Computed values

1. Ta₃B₂ (100) (P4/mbm) on top of Rb₂Te (110) (Fm-3m): r²SCAN+rVV10 with HSE06 band edges (remark: this method failed a lab check: a barrier's change between two metals on one substrate) electron barrier 0.542 eV, hole barrier 1.98 eV
2. SrS (100) (Fm-3m) on a BaZrO₃ (100) (Pm-3m) substrate, coincidence cell 2: r²SCAN+rVV10 work of separation 0.656 J/m², shortest distance across 2.66 Å, interface dipole -0.0716 eV
3. CdTe (110) (F-43m) deposited on CdF₂ (110) (Fm-3m): r²SCAN+rVV10 with HSE06 band edges valence offset (film less substrate) 4.02 eV, conduction offset (film less substrate) 0.0878 eV
4. a-Y₂O₃ gate dielectric on 4H-SiC: dielectric-dependent PBE0 (remark: a learned potential made the glass) theoretical insulator gap 5.46 eV